DFT results

Calculations on the reaction Rh(MeCp)(chd)(g) + 12 HCOOH(g) → Rh(s) + 24 CO(g) + 39/2 H2(g) (chd: 1,3-cyclohexadiene) with ωB97M(2) with measured sublimation enthalpies (remark: the same calculation in ωB97M-V missed its lab check) yield an enthalpy change of the reaction at 298 K of 18.11 eV.
With HSE06 (partly with r²SCAN force constants) + T-matrix and Boltzmann transport, we obtain for a nitrogen interstitial defect in wurtzite BeO (P6_3mc) (-1 charge state, 1 × 10²⁰ defects per cm³, at 300 K within the relaxation time approximation, excluding scattering by free carriers) (remark: the same calculation in r2SCAN missed its lab check on dopants that give free carriers; the defect's scattering is probably a little low) a cut-off frequency below which phonon modes account for 50% of the lattice heat conduction of 8.8 THz and a phonon mean-free-path threshold below which 50% of heat conduction occurs of 41 nm.
Calculations on a Ga atom (neighbours O at 1.83, 1.85 and 1.87 Å; H at 1.61 Å; nearest metal Ga at 3.09 Å; 1.61 Å from the defect) at an O vacancy holding one H (charge 0; as H on metal; the missing O was bonded to 3 Ga; nearest metals Ga at 2.0 Å, Ga at 2.0 Å, Ga at 2.1 Å, Ga at 3.2 Å and Ga at 3.4 Å) in amorphous Ga-Zn oxide (Ga:Zn = 5:1) with LAK on r²SCAN geometries (remark: not checked against measurements; a learned potential made the glass; it may ionize in a larger cell; the isotropic part lacks core polarization; this form is never the stable one in HSE06) yield an isotropic ⁶⁹Ga hyperfine interaction A_iso of 246 MHz, a smallest-magnitude ⁶⁹Ga A-tensor principal value of 236 MHz, a principal ⁶⁹Ga hyperfine coupling constant of intermediate magnitude of 236 MHz and a largest-magnitude principal value of the ⁶⁹Ga hyperfine tensor of 266 MHz.
With GGA-PBEsol, we obtain for a free-standing 0.99 nm diameter [110] nanowire of cubic Co (Fm-3m) (periodic cell containing 18 atoms) (remark: this method missed its lab check on elements' work functions) a work function of 4.65 eV.
Calculations on HCl on Si-terminated tetragonal WSi2(112) in the presence of preadsorbed fluorine (12.1 × 10¹⁴ atoms/cm²) (surface cell area 1.24 nm²) with optB88-vdW//rev-vdW-DF2 (remark: the same calculation in rev-vdW-DF2 missed its lab check on clean surfaces; the surface itself rearranges; the layer has a lower arrangement that the search missed; the search may have missed a lower arrangement of the layer; may include a further rebuilding of the surface) yield an adsorption energy ΔE_ads (exothermic negative) of -0.32 eV and a ΔΔE_ads vs. clean surface (positive = weaker binding) of -0.02 eV.
With DD-r²SCAN, we obtain for a lithium-for-zinc substitution next to a nitrogen-for-oxygen substitution in wurtzite ZnO (P6_3mc) (most favourable atomic arrangement for each defect charge) (remark: not checked against measurements) a relaxation volume for q = -1, E_F at the VBM of -0.8 Å^3, a relaxation volume for q = -1, E_F at the CBM of -3.3 Å^3, a change in formation energy per unit tensile biaxial strain in the (001) plane for charge state -1 with the Fermi level at the valence band maximum of -11 meV/% and a strain derivative of the defect formation energy under uniaxial tension along [100], charge state -1, Fermi level at the VBM of -3 meV/%.
Calculations on diffusion of the pair of substitutional Mo and a vacancy on Si sites along the Σ11 (113)[1-10] symmetric tilt grain boundary in fluorite NiSi2 with GGA-PBEsol (remark: not checked against measurements; not relaxed in its magnetic state) yield a minimum migration barrier over directions, relative to the bulk value of -0.21 eV and a migration barrier in the easiest direction minus the bulk's, plus the segregation energy of -0.73 eV.
Calculations on an isolated Pt adatom on Pt(111) with 0.25 ML S with r²SCAN+rVV10 (remark: this method missed its lab check on metal adatoms; the program warned about an electronic state; the added element's arrangement is assumed) yield an energy change on adsorbing an isolated atom on the surface (negative if bound) of -4.401 eV.
With PBEsol on rescaled r²SCAN geometries, we obtain for a free-standing 3.12 nm thick (111) film of cubic AuAl2 intermetallic (Fm-3m) (27-atomic-layer slab, both surfaces Al-terminated, unrelaxed spacing of 0.87 Å to the subsurface Au layer, T = 300 K, transport along [1-21]) (remark: not checked against measurements) a width-normalised ballistic conductance for a chemical potential shift of -0.2 eV of 24.1 G₀/nm, a width-normalised ballistic conductance for a chemical potential shift of -0.1 eV of 23.1 G₀/nm, a width-normalised ballistic conductance for a chemical potential shift of +0.1 eV of 23.0 G₀/nm and a width-normalised ballistic conductance for a chemical potential shift of +0.2 eV of 22.5 G₀/nm.
With r²SCAN, we obtain for an O atom (bonded to 1 Ga and 2 Zn; 3.05 Å from the defect) at an O vacancy with one H 4.0 Å away (charge -1; as H on metal; the missing O was bonded to 2 Ga and 2 Zn; the metals nearest to the vacant site are Ga at 1.3 Å, Zn at 1.8 Å, Zn at 2.1 Å, Zn at 3.2 Å and Zn at 3.4 Å) in amorphous gallium-zinc oxide (1:1 Ga:Zn) (remark: such values missed their lab check; a learned potential made the glass; metals trap two of the electrons) an electric quadrupole coupling constant C_Q of the O-17 nucleus of 4.69 MHz and a quadrupole asymmetry parameter η of 0.51.
Calculations on a Ga atom (bonded to 1 H at 1.54 Å and 3 N at 1.97 to 2.01 Å; bonded to the added H; 0.7 Å into the GaN from the interface) at an N vacancy with added 2 H (charge 0; spin moment 1 μB; 0.3 Å into the amorphous SiO2 from the interface) in a stack of GaN(1-100)–SiO2 interface structure with r²SCAN ΔSCF on HSE06 geometries (remark: atoms' shifts narrowly missed their lab check; one small model of the interface; the mean of any spin-split line; atoms move off their sites; a lower structure may be missing) yield an E_B(Ga 2p, with defect) − E_B(Ga 2p, same atom without defect) of -0.35 eV.
Calculations on Ge on Si's site in IrSi (Pnma) (rich limits set by the pure elements or spontaneous vacancies, ignoring other compounds) with optB86b-vdW on r²SCAN geometries (remark: not checked against measurements) yield a defect formation energy of dissolved Ge, Ir-rich chemical potentials, bulk Ge reference of -0.58 eV and a defect formation energy of dissolved Ge, Si-rich chemical potentials, bulk Ge reference of 0.72 eV.